When Cu5Nb4O12 in C2/m is calculated with r2SCAN meta-GGA, the enthalpy of formation is -2.00 eV atom⁻¹.
When K₂CdO₂ in P2₁/c is calculated with r2SCAN meta-GGA, the enthalpy of formation is -1.26 eV atom⁻¹.
When AcVO₄ in P6₂22 (NM calculation) is calculated with r2SCAN meta-GGA, the enthalpy of formation is -3.27 eV atom⁻¹.
When CdSnBr₄ in C2/m is calculated with r2SCAN+rVV10, the enthalpy of formation is -0.90 eV atom⁻¹.
We ran r2SCAN+rVV10 on La4BiAs3 in I4/mmm and found that its enthalpy of formation is -1.66 eV atom⁻¹.
When Rb₂LiScH₆ in Fm3̄m is calculated with r2SCAN meta-GGA, the enthalpy of formation is -0.38 eV atom⁻¹.
We ran r2SCAN+rVV10 on SrTaN₂ in P2₁/m and found that its enthalpy of formation is -1.29 eV atom⁻¹.
We ran r2SCAN meta-GGA on MgNi2H3 in Cmce and found that its enthalpy of formation is -0.20 eV atom⁻¹.
When SrCu2ThS4 in P2/m is calculated with r2SCAN meta-GGA, the enthalpy of formation is -1.53 eV atom⁻¹.
We ran r2SCAN meta-GGA on Ba₃HfNb₄O₁₅ in P4bm and found that its enthalpy of formation is -3.22 eV atom⁻¹.
When Heusler Ru₂ZrSn is calculated with r2SCAN meta-GGA, the enthalpy of formation is -0.66 eV atom⁻¹.
When Ca₂PtGa₃ in Cm is calculated with r2SCAN meta-GGA, the enthalpy of formation is -0.79 eV atom⁻¹.
When Hf₃NiPt₂ in Cmcm is calculated with r2SCAN meta-GGA, the enthalpy of formation is -0.96 eV atom⁻¹.
When YPd₂Sb in I4/mmm is calculated with r2SCAN meta-GGA, the enthalpy of formation is -0.90 eV atom⁻¹.
When Pt₂NiAl in I4/mmm is calculated with r2SCAN meta-GGA, the enthalpy of formation is -0.69 eV atom⁻¹.
When La₃Ni₃Sb₄ in I4̄3d is calculated with r2SCAN meta-GGA, the enthalpy of formation is -0.91 eV atom⁻¹.
We ran r2SCAN+rVV10 on silicon diiodide in P6₃/m and found that its enthalpy of formation is -0.27 eV atom⁻¹.
When ScFeGe₂ in Pbam is calculated with r2SCAN meta-GGA, the enthalpy of formation is -0.48 eV atom⁻¹.
When Zr3Pt2N2 in R-3m is calculated with r2SCAN meta-GGA, the enthalpy of formation is -1.32 eV atom⁻¹.
When CrPa2O8 in P-1 is calculated with r2SCAN meta-GGA, the enthalpy of formation is -3.07 eV atom⁻¹.
In the lab, ZrCl4 (P2/c) shows a formation enthalpy of -980.52 kJ/mol (polycrystal, 298.15 K, chlorination calorimetry). We ran r2SCAN+rVV10 on zirconium tetrachloride in P2/c and found that its enthalpy of formation is -2.16 eV atom⁻¹.
We ran r2SCAN meta-GGA on Ti₂NbPt₆ in Immm and found that its enthalpy of formation is -0.88 eV atom⁻¹.
When TaAg₃Po₄ in P4̄3m is calculated with r2SCAN+rVV10, the enthalpy of formation is 0.01 eV atom⁻¹.
When Ba3Sr2Sc4NbO13 in P2/m is calculated with r2SCAN meta-GGA, the enthalpy of formation is -3.36 eV atom⁻¹.
We ran r2SCAN meta-GGA on La₃RhO₇ in Cmcm and found that its enthalpy of formation is -2.82 eV atom⁻¹.
We ran r2SCAN meta-GGA on NaZr4Al3C5Bi2 in P-6m2 and found that its enthalpy of formation is -0.60 eV atom⁻¹.
We ran r2SCAN meta-GGA on NaBa4Y3H6O6 in P21/c and found that its enthalpy of formation is -2.10 eV atom⁻¹.
We ran r2SCAN+rVV10 on ZrW2O8 in P213 and found that its enthalpy of formation is -2.65 eV atom⁻¹.
We ran r2SCAN+rVV10 on YAlSe₂ in R3̄m and found that its enthalpy of formation is -1.22 eV atom⁻¹.
We ran r2SCAN+rVV10 on ScAlTeO6 in P42nm and found that its enthalpy of formation is -2.56 eV atom⁻¹.
We ran vdW-DF-cx on MgTiN₂ in I4₁/amd and found that its enthalpy of formation is -1.48 eV atom⁻¹.
We ran r2SCAN meta-GGA on YPd₅In in Cmmm and found that its enthalpy of formation is -0.72 eV atom⁻¹.